1. Cs$_{2}$BeSiS$_{4}$ (#70): r2SCAN+rVV10 electrons per atom (filled shells, Cs 5p) 6.0, band centre from the valence band top (filled shells, Cs 5p) -7.71 eV, electrons per atom (filled shells, Si 3p) 2.2, electrons per atom (filled shells, S 3p) 4.8, band centre from the valence band top (filled shells, S 3p) -1.96 eV
2. lanthanum oxysulfide (#194): r²SCAN electrons per atom (filled shells, La 5d) 1.3, band centre from the valence band top (filled shells, La 5d) -2.32 eV, electrons per atom (filled shells, La 4f) 0.2, band centre from the valence band top (filled shells, La 4f) -1.51 eV, electrons per atom (filled shells, O 2p) 4.7, band centre from the valence band top (filled shells, O 2p) -2.16 eV